Q: What does HSE06 give for Mn2GaGe (No. 225)?
A: The formation energy is 0.0 eV per atom.

Q: What does HSE06+D3(BJ) give for WRe2S2Se4 (No. 8)?
A: The volume is 18 Å³ per atom.